Simulation summary

We ran PBEsol on Al2W in Cmcm and found that its volume is 15 Å³ per atom.

When chalcopyrite magnesium silicon phosphide in I-42d is calculated with PET-MAD-S 1.6+D3(BJ) (machine-learned potential), the formation energy is -0.5 eV per atom.